DFT results

[HSE06-D3(BJ)//r2SCAN+rVV10] Si(100)-(2×1):F with one F on each dimer atom, etch step F2(g) → F (on a further Si and a further Si) + F (on the site's own Si), with the surface's Si-Si parted (the first reaction of F2 near the Si-Ge back bond of (*Ge)2SiF2; once the site has reacted with 1 F2; Ge in place of three of the site's Si neighbours), 1.18 nm² surface cell (remark: r2SCAN+rVV10 missed its lab check on barriers; another bond may react more easily; the saddle may be that of another motion): activation barrier (from the adsorbed state) = 0.11 eV, transition-state energy (relative to the separated reactants) = 0.07 eV, reverse barrier = 5.88 eV, overall barrier (largest rise from any state to a later one) = 0.11 eV
[ωB97M-V//r2SCAN+rVV10] α-quartz SiO2(0001) with 9.7 OH per nm², all in geminal Si(OH)2 pairs, etch step (*O)2Si(OH)2 + HF(g) + H2O(g) → (*O)SiF(OH)2 + *OH + H2O(g) (HF breaking the Si-O back bond, with H2O as the proton's relay), 1.44 nm² surface cell (remark: r2SCAN+rVV10 missed its lab check on barriers): activation barrier (from the adsorbed state) = 1.43 eV, transition-state energy (relative to the separated reactants) = 0.51 eV, reverse barrier (from the adsorbed products) = 0.57 eV